First-principles data

gallium zinc oxide (amorphous, 1 Ga per 5 Zn), O atom (bonded to 1 Ga and 3 Zn; 3.04 Å from the defect) at an O vacancy with one H 2.1 Å away (charge -1; as H on metal; the missing O was bonded to 1 Ga and 2 Zn; the metals nearest to the vacant site are Ga at 1.4 Å, Zn at 1.7 Å, Zn at 1.7 Å, Zn at 2.9 Å and Ga at 3.2 Å); r2SCAN (remark: such values missed their lab check; a learned potential made the glass; metals trap two of the electrons, and in HSE06 such forms are almost never as stable as charge +1; the sign means little, as η is near 1); ¹⁷O C_Q: -1.32 MHz; electric field gradient asymmetry parameter: 0.95
amorphous In-Ga-Zn-O (In:Ga:Zn = 1:4:1), O atom (bonded to 3 Ga; 2.83 Å from the defect) at an O vacancy holding one H (charge -1; as H on metal; the missing O was bonded to 1 In and 2 Ga; nearest metals Ga at 1.8 Å, Ga at 2.0 Å, In at 2.5 Å, Zn at 3.3 Å and Ga at 3.4 Å); r2SCAN (remark: such values missed their lab check; a learned potential made the glass; it may ionize in a larger cell; metals trap two of the electrons, and in HSE06 such forms are almost never as stable as charge +1); ¹⁷O C_Q: 5.80 MHz; electric field gradient asymmetry parameter: 0.14
amorphous In-Zn oxide (In:Zn = 1:2), O atom (bonded to 4 In; 2.67 Å from the defect) at an O vacancy (charge +2; the missing O was bonded to 2 In and 2 Zn; nearest metals Zn at 2.1 Å, Zn at 2.3 Å, In at 2.4 Å, In at 2.4 Å and Zn at 2.8 Å); r2SCAN (remark: such values missed their lab check; a learned potential made the glass; includes a lasting rearrangement of the glass); ¹⁷O C_Q: 1.70 MHz; electric field gradient asymmetry parameter: 0.80
amorphous In-Ga-Zn-O (In:Ga:Zn = 5:1:3), O atom (bonded to 2 In, 1 Ga and 1 Zn at 1.88 to 2.26 Å), non-defective cell, melt-quench realization 5; HSE06 on r²SCAN geometries (remark: such values missed their lab check; a learned potential made the glass); ¹⁷O C_Q: 3.55 MHz
amorphous In-Ga-Zn-O (In:Ga:Zn = 2:1:3), O atom (bonded to 2 In and 2 Zn at 2.03 to 2.32 Å), non-defective cell, melt-quench realization 6; HSE06 on r²SCAN geometries (remark: such values missed their lab check; a learned potential made the glass); ¹⁷O C_Q: -2.71 MHz
amorphous In-Ga-Zn oxide (In:Ga:Zn = 1:1:2), O atom (bonded to 1 In and 3 Zn; 3.00 Å from the defect) at an O vacancy (charge +2; the missing O was bonded to 2 In and 2 Zn; nearest metals Zn at 2.3 Å, In at 2.3 Å, In at 2.3 Å, Zn at 2.8 Å and Zn at 3.2 Å); HSE06 on r²SCAN geometries (remark: such values missed their lab check; a learned potential made the glass); ¹⁷O C_Q: 1.03 MHz
amorphous In-Ga-Zn oxide (In:Ga:Zn = 3:1:1), O atom (bonded to 2 In and 2 Zn; 2.85 Å from the defect) at an O vacancy (charge 0; the missing O was bonded to 1 In and 2 Ga; nearest metals In at 1.5 Å, Ga at 1.6 Å, Ga at 2.4 Å, Zn at 2.7 Å and In at 3.4 Å); LAK on r²SCAN geometries (remark: such values missed their lab check; a learned potential made the glass); ¹⁷O C_Q: 2.68 MHz
indium zinc oxide (amorphous, 2 In per 1 Zn), O atom (bonded to 3 In; 2.65 Å from the defect) at interstitial H (charge -1; as a hydroxyl; nearest metals In at 2.6 Å, In at 2.8 Å, In at 2.8 Å, In at 2.8 Å and In at 3.2 Å); HSE06 on r²SCAN geometries (remark: such values missed their lab check; a learned potential made the glass; it may ionize in a larger cell; metals trap two of the electrons, and in HSE06 such forms are almost never as stable as charge +1; includes a lasting rearrangement of the glass); ¹⁷O C_Q: 4.89 MHz
amorphous In-Ga-Zn-O (In:Ga:Zn = 2:1:2), O atom (bonded to 3 In and 1 Zn at 2.06 to 2.18 Å), non-defective cell, melt-quench realization 5; r2SCAN (remark: such values missed their lab check; a learned potential made the glass); ¹⁷O C_Q: -2.05 MHz; electric field gradient asymmetry parameter: 0.83
indium zinc oxide (amorphous, 5 In per 1 Zn), O atom (bonded to 4 In; 3.25 Å from the defect) at an O vacancy (charge 0; the missing O was bonded to 4 In; nearest metals In at 1.9 Å, In at 1.9 Å, In at 2.3 Å, In at 2.4 Å and In at 3.8 Å); HSE06 on r²SCAN geometries (remark: such values missed their lab check; a learned potential made the glass; it may ionize in a larger cell); ¹⁷O C_Q: 2.63 MHz
amorphous In-Ga-Zn oxide (In:Ga:Zn = 1:3:6), O atom (bonded to 1 Ga and 2 Zn at 1.79 to 1.93 Å), defect-free, quenched sample 5; r2SCAN (remark: such values missed their lab check; a learned potential made the glass); ¹⁷O C_Q: 5.27 MHz; electric field gradient asymmetry parameter: 0.84
low-density a-InGaZnO4 (ρ = 5.53 g/cm³), O atom (bonded to 2 In and 2 Zn; 3.96 Å from the defect) at two interstitial H from a split H2 (charge 0; as one H on metal and a hydroxyl; the metals nearest to either H are Zn at 1.6 Å, Ga at 2.4 Å, Zn at 2.5 Å, Ga at 2.6 Å and Zn at 2.7 Å); r2SCAN (remark: such values missed their lab check; a learned potential made the glass); ¹⁷O C_Q: 1.59 MHz; electric field gradient asymmetry parameter: 0.77
amorphous In-Ga oxide (In:Ga = 2:1), O atom (bonded to 1 In and 2 Ga; 2.70 Å from the defect) at an O vacancy holding two H (charge 0; as two H on metals; the missing O was bonded to 2 In and 2 Ga; nearest metals In at 1.9 Å, Ga at 2.1 Å, In at 2.1 Å, Ga at 2.9 Å and Ga at 3.4 Å); r2SCAN (remark: such values missed their lab check; a learned potential made the glass; includes a lasting rearrangement of the glass); ¹⁷O C_Q: -4.59 MHz; electric field gradient asymmetry parameter: 0.89
gallium zinc oxide (amorphous, 1 Ga per 1 Zn), O atom (neighbours Ga at 1.83 Å (which has 4 O), Ga at 1.90 Å (4 O), Zn at 1.98 Å (4 O); 3.75 Å from the defect) at an O vacancy (charge 0; the missing O was bonded to 2 Ga and 2 Zn; nearest metals Ga at 1.2 Å, Ga at 1.6 Å, Zn at 2.4 Å, Zn at 2.4 Å and Zn at 3.4 Å); r2SCAN (remark: such values missed their lab check; a learned potential made the glass); ¹⁷O C_Q: 5.32 MHz; electric field gradient asymmetry parameter: 0.07
amorphous Ga-Zn oxide (Ga:Zn = 2:1), O atom (bonded to 2 Ga and 1 Zn; 2.83 Å from the defect) at interstitial H (charge -1; as H on metal; nearest metals Ga at 1.6 Å, Ga at 2.5 Å, Ga at 2.9 Å, Ga at 3.0 Å and Ga at 3.2 Å); HSE06 on r²SCAN geometries (remark: such values missed their lab check; a learned potential made the glass; usually not the lowest form at this charge); ¹⁷O C_Q: 6.23 MHz
amorphous In-Ga-Zn-O (In:Ga:Zn = 2:3:1), O atom (bonded to 1 In and 2 Ga; 2.86 Å from the defect) at an O vacancy with one H 3.4 Å away (charge -1; as H on metal; the missing O was bonded to 2 In, 1 Ga and 1 Zn; the metals nearest to the vacant site are In at 1.5 Å, In at 1.8 Å, In at 2.6 Å, In at 2.8 Å and Ga at 3.4 Å); HSE06 on r²SCAN geometries (remark: such values missed their lab check; a learned potential made the glass; metals trap two of the electrons, and in HSE06 such forms are almost never as stable as charge +1); ¹⁷O C_Q: 4.87 MHz
amorphous In-Ga-Zn-O (In:Ga:Zn = 10:1:1), O atom (bonded to 2 In, 1 Ga and 1 Zn; 3.11 Å from the defect) at an O vacancy holding two H (charge 0; as two H on metals; the missing O was bonded to 3 In and 1 Ga; nearest metals Ga at 1.8 Å, In at 2.3 Å, In at 2.4 Å, In at 2.5 Å and In at 3.6 Å); HSE06 on r²SCAN geometries (remark: such values missed their lab check; a learned potential made the glass; includes a lasting rearrangement of the glass); ¹⁷O C_Q: -2.92 MHz
glassy Ga2O3, O atom (bonded to 3 Ga at 1.83 to 2.01 Å) (the 2nd highest in coupling of 5 such), non-defective cell, melt-quench realization 6; r2SCAN (remark: such values missed their lab check; a learned potential made the glass); ¹⁷O C_Q: 6.28 MHz; electric field gradient asymmetry parameter: 0.33
amorphous In-Ga oxide (In:Ga = 1:5), O atom (bonded to 1 In and 2 Ga; 2.78 Å from the defect) at an O vacancy holding one H (charge -1; as H on metal; the missing O was bonded to 1 In and 2 Ga; nearest metals Ga at 1.7 Å, In at 1.8 Å, Ga at 2.2 Å, Ga at 3.2 Å and Ga at 3.3 Å); r2SCAN (remark: such values missed their lab check; a learned potential made the glass; metals trap two of the electrons, and in HSE06 such forms are almost never as stable as charge +1); ¹⁷O C_Q: 6.06 MHz; electric field gradient asymmetry parameter: 0.26
indium zinc oxide (amorphous, 1 In per 5 Zn), O atom (bonded to 3 Zn; to 4 Zn without the defect; 1.54 Å from the defect) at interstitial H (charge +1; as a hydroxyl; nearest metals Zn at 2.2 Å, Zn at 2.4 Å, Zn at 2.5 Å, Zn at 2.6 Å and Zn at 3.0 Å); r2SCAN (remark: such values missed their lab check; a learned potential made the glass; includes a lasting rearrangement of the glass; the sign means little, as η is near 1); ¹⁷O C_Q: -2.35 MHz; electric field gradient asymmetry parameter: 0.98
indium gallium oxide (amorphous, 1 In per 2 Ga), O atom (bonded to 2 In and 1 Ga; 2.99 Å from the defect) at an O vacancy holding two H (charge 0; as two H on metals; the missing O was bonded to 2 In and 1 Ga; nearest metals Ga at 1.9 Å, Ga at 2.7 Å, In at 2.9 Å, Ga at 3.2 Å and In at 3.3 Å); r2SCAN (remark: such values missed their lab check; a learned potential made the glass); ¹⁷O C_Q: 5.43 MHz; electric field gradient asymmetry parameter: 0.19
amorphous In-Ga-Zn oxide (In:Ga:Zn = 3:1:2), O atom (bonded to 2 In and 1 Zn; 3.45 Å from the defect) at an O vacancy with one H 4.0 Å away (charge -1; as H on metal; the missing O was bonded to 2 In and 2 Zn; the metals nearest to the vacant site are In at 1.3 Å, In at 1.7 Å, In at 2.8 Å, Zn at 3.8 Å and Ga at 3.8 Å); LAK on r²SCAN geometries (remark: such values missed their lab check; a learned potential made the glass; metals trap two of the electrons, and in HSE06 such forms are almost never as stable as charge +1); ¹⁷O C_Q: 2.49 MHz
indium zinc oxide (amorphous, 1 In per 1 Zn), O atom (bonded to 1 In and 3 Zn; 3.43 Å from the defect) at an O vacancy (charge 0; the missing O was bonded to 1 In and 2 Zn; nearest metals In at 1.2 Å, Zn at 1.8 Å, Zn at 1.8 Å, In at 3.4 Å and Zn at 3.5 Å); r2SCAN (remark: such values missed their lab check; a learned potential made the glass); ¹⁷O C_Q: -2.09 MHz; electric field gradient asymmetry parameter: 0.68
amorphous In-Ga-Zn-O (In:Ga:Zn = 3:2:1), O atom (bonded to 2 In and 1 Ga; 3.16 Å from the defect) at an O vacancy (charge +2; the missing O was bonded to 1 In and 2 Ga; nearest metals Ga at 1.7 Å, In at 2.4 Å, Ga at 2.9 Å, Ga at 3.0 Å and In at 3.4 Å); LAK on r²SCAN geometries (remark: such values missed their lab check; a learned potential made the glass; includes a lasting rearrangement of the glass); ¹⁷O C_Q: 4.31 MHz
amorphous In-Ga-Zn-O (In:Ga:Zn = 1:2:1), O atom (bonded to 1 In and 2 Ga; 3.62 Å from the defect) at an O vacancy (charge 0; the missing O was bonded to 1 In, 1 Ga and 1 Zn; nearest metals Ga at 1.7 Å, Zn at 1.7 Å, In at 2.9 Å, Ga at 3.1 Å and Ga at 3.2 Å); LAK on r²SCAN geometries (remark: such values missed their lab check; a learned potential made the glass; includes a lasting rearrangement of the glass); ¹⁷O C_Q: 4.75 MHz
amorphous Ga-Zn oxide (Ga:Zn = 5:1), O atom (bonded to 3 Ga; 3.12 Å from the defect) at an O vacancy with one H 2.8 Å away (charge -1; as H on metal; the missing O was bonded to 3 Ga; the metals nearest to the vacant site are Ga at 1.5 Å, Ga at 1.6 Å, Ga at 2.3 Å, Ga at 2.9 Å and Ga at 3.1 Å); HSE06 on r²SCAN geometries (remark: such values missed their lab check; a learned potential made the glass; metals trap two of the electrons); ¹⁷O C_Q: 4.72 MHz
indium zinc oxide (amorphous, 1 In per 3 Zn), O atom (bonded to 3 In and 1 Zn; 2.75 Å from the defect) at an O vacancy holding one H (charge +1; as H on metal; the missing O was bonded to 1 In and 3 Zn; nearest metals Zn at 1.8 Å, Zn at 2.0 Å, In at 2.4 Å, Zn at 2.5 Å and Zn at 3.0 Å); r2SCAN (remark: such values missed their lab check; a learned potential made the glass); ¹⁷O C_Q: -2.59 MHz; electric field gradient asymmetry parameter: 0.84
amorphous In-Ga-Zn-O (In:Ga:Zn = 4:1:1), O atom (bonded to 4 In; 2.75 Å from the defect) at an O vacancy (charge 0; the missing O was bonded to 4 In; nearest metals In at 1.6 Å, In at 1.9 Å, In at 2.0 Å, In at 2.7 Å and In at 3.6 Å); LAK on r²SCAN geometries (remark: such values missed their lab check; a learned potential made the glass); ¹⁷O C_Q: -2.86 MHz
glassy In2O3, O atom (bonded to 4 In; 3.50 Å from the defect) at interstitial H (charge +1; as a hydroxyl; nearest metals In at 2.4 Å, In at 2.7 Å, In at 2.7 Å, In at 2.8 Å and In at 2.8 Å); LAK on r²SCAN geometries (remark: such values missed their lab check; a learned potential made the glass); ¹⁷O C_Q: 0.81 MHz
amorphous In-Ga-Zn-O (In:Ga:Zn = 2:1:1), O atom (bonded to 2 In, 1 Ga and 1 Zn; 2.87 Å from the defect) at an O vacancy holding one H (charge -1; as H on metal; the missing O was bonded to 3 In and 1 Zn; nearest metals In at 1.8 Å, In at 2.1 Å, Zn at 2.2 Å, In at 2.3 Å and Ga at 3.2 Å); LAK on r²SCAN geometries (remark: such values missed their lab check; a learned potential made the glass; it may ionize in a larger cell; metals trap two of the electrons, and in HSE06 such forms are almost never as stable as charge +1); ¹⁷O C_Q: -3.36 MHz
amorphous In-Ga-Zn-O (In:Ga:Zn = 4:2:3), O atom (bonded to 2 In and 1 Ga; 3.62 Å from the defect) at an O vacancy holding one H (charge -1; as H on metal; the missing O was bonded to 2 In and 2 Zn; nearest metals In at 1.7 Å, In at 2.1 Å, Zn at 2.3 Å, Zn at 2.3 Å and In at 3.2 Å); HSE06 on r²SCAN geometries (remark: such values missed their lab check; a learned potential made the glass; metals trap two of the electrons, and in HSE06 such forms are almost never as stable as charge +1); ¹⁷O C_Q: -3.74 MHz
indium gallium oxide (amorphous, 1 In per 1 Ga), O atom (bonded to 1 In and 2 Ga; 2.78 Å from the defect) at an O vacancy holding one H (charge +1; as H on metal; the missing O was bonded to 3 In and 1 Ga; nearest metals Ga at 1.9 Å, In at 2.3 Å, In at 2.6 Å, In at 2.7 Å and Ga at 3.6 Å); LAK on r²SCAN geometries (remark: such values missed their lab check; a learned potential made the glass); ¹⁷O C_Q: 5.87 MHz